Simulation summary

formula	symmetry	case	theory	remark	result
rhombohedral ScCu4P2 (scandium copper phosphide)	R-3m, #166	(11-20) facet, 9.8 Å film	DFT-HSE06	doubtful: it includes the strain energy of another functional's geometry	specific surface energy 1.19 J/m^2
trigonal RbMoTeO6	P312, #149	-	DFT-r2SCAN	-	lattice constant a 5.331 angstrom; lattice parameter c 6.168 angstrom; calculated density 4.429 g/cm3; average nearest-neighbor distance 2.064 angstrom; minimum distance between any two atoms 1.951 angstrom
B5P2AsSb2	R3m	(11-20) surface, 3.4 Å film	DFT-r2SCAN	-	electron affinity 4.05 eV
α-SnO	P4/nmm, #129	Lu substitutional on Sn, 1 in 16	r2SCAN+D3(BJ)	-	energy of substitution -3.26 eV